{"compound": "Cs2I2OS5", "space_group": "#8", "method": "LDA", "remark": "doubtful: it includes the strain energy of another functional's geometry", "energy of formation [eV per atom]": -0.37}
{"compound": "titanium rhodium arsenide (TiRhAs)", "space_group": "#216", "method": "SCAN+rVV10", "energy of formation [eV per atom]": -1.08}
{"compound": "lead chloride (PbCl3)", "space_group": "#225", "method": "PET-MAD-S 1.6 (machine-learned potential)", "energy of formation [eV per atom]": -0.96}
{"compound": "Tl2CdPbBr6", "space_group": "R3", "method": "MS0", "remark": "doubtful: it includes the strain energy of another functional's geometry", "energy of formation [eV per atom]": -0.93}
{"compound": "Ni3AuSn2 intermetallic", "space_group": "#164", "method": "MS0", "energy of formation [eV per atom]": -0.15}
{"compound": "Li3H3ICl2Br3", "space_group": "Cm", "method": "r²SCAN", "energy of formation [eV per atom]": -1.10}
{"compound": "TiCuZn", "space_group": "P63/mmc", "method": "PBEsol+SOC", "remark": "doubtful: it includes the strain energy of another functional's geometry", "energy of formation [eV per atom]": -0.15}
{"compound": "AlAsSZn", "space_group": "#160", "method": "PBEsol+D3(BJ)", "energy of formation [eV per atom]": -0.61}
{"compound": "LaAg4In", "space_group": "Cmmm", "method": "HSE06", "energy of formation [eV per atom]": -0.28}
{"compound": "titanium niobium molybdenum silicide (Ti2NbMoSi4)", "space_group": "#25", "method": "PBEsol", "energy of formation [eV per atom]": -0.45}
{"compound": "GaAl4N2As3", "space_group": "R3m", "method": "HSE06", "remark": "doubtful: it includes the strain energy of another functional's geometry", "energy of formation [eV per atom]": -0.44}
{"compound": "tetragonal SrZrO3", "space_group": "I4/mcm", "expt.": "SrZrO3 (Pnma): formation enthalpy = -1767.3 kJ/mol (298 K)", "method": "r²SCAN", "remark": "doubtful: two programs disagree under PBEsol", "energy of formation [eV per atom]": -3.59}
{"compound": "silver copper silicide (AgCuSi)", "space_group": "#216", "method": "SevenNet-l3i5 (machine-learned potential)", "energy of formation [eV per atom]": 0.20}
{"compound": "hafnium oxide (HfO2)", "space_group": "#60", "expt.": "HfO2 (phase not stated): formation enthalpy = -1094 kJ/mol", "method": "MACE-MPA-0 (machine-learned potential)", "energy of formation [eV per atom]": -3.72}
{"compound": "inverse Heusler CoGaTi2", "method": "SevenNet-l3i5 (machine-learned potential)", "energy of formation [eV per atom]": -0.28}
{"compound": "TaRu3Al2 intermetallic", "space_group": "#123", "method": "r²SCAN+SOC", "energy of formation [eV per atom]": -0.75}
{"compound": "ordered Hf1.5Ti0.5Ge", "space_group": "#42", "method": "rev-vdW-DF2", "energy of formation [eV per atom]": -0.59}
{"compound": "K4H3F", "space_group": "I4/mmm", "method": "r²SCAN+D3(BJ)", "energy of formation [eV per atom]": -0.98}
{"compound": "Sc2CH2", "space_group": "#164", "method": "LDA", "energy of formation [eV per atom]": -0.79}
{"compound": "Sr2Pt2Si3Ge3", "space_group": "C2", "method": "AM05", "energy of formation [eV per atom]": -0.68}
{"compound": "ordered Mg0.5Zn0.5SiN2", "space_group": "#82", "method": "PET-MAD-S 1.6 (machine-learned potential)", "energy of formation [eV per atom]": -1.18}
{"compound": "hafnium niobium aluminum carbide (HfNb2AlC4)", "space_group": "#47", "method": "r²SCAN-L", "remark": "doubtful: it includes the strain energy of another functional's geometry", "energy of formation [eV per atom]": -0.53}
{"compound": "ordered In0.75Al0.25Sb0.75As0.25", "space_group": "#8", "method": "PBEsol+D3(BJ)", "remark": "doubtful: it includes the strain energy of another functional's geometry", "energy of formation [eV per atom]": -0.03}
{"compound": "CsYHgBr6", "space_group": "P312", "method": "r²SCAN+D3(BJ)", "energy of formation [eV per atom]": -1.78}
{"compound": "tin hafnium oxide (SnHfO3)", "space_group": "#167", "method": "RPA@r²SCAN", "energy of formation [eV per atom]": -2.61}
{"compound": "CaAuPdGe2", "space_group": "I-4m2", "method": "r²SCAN", "energy of formation [eV per atom]": -0.59}
{"compound": "BaNiZnCl6", "space_group": "P312", "method": "PBEsol", "energy of formation [eV per atom]": -1.44}
{"compound": "HfIrGa5", "space_group": "P4/mmm", "method": "PBEsol", "energy of formation [eV per atom]": -0.43}
{"compound": "potassium lithium magnesium selenide (KLiMgSe2)", "space_group": "#119", "method": "r²SCAN", "energy of formation [eV per atom]": -1.49}
{"compound": "Ru2PtCuAl2 intermetallic", "space_group": "#5", "method": "HSE06", "energy of formation [eV per atom]": -0.47}
{"compound": "scandium bismuth antimonide (Sc4BiSb3)", "space_group": "#65", "method": "HSE06", "energy of formation [eV per atom]": -1.07}
{"compound": "CaSn2Bi intermetallic", "space_group": "#123", "method": "HSE06", "energy of formation [eV per atom]": -0.35}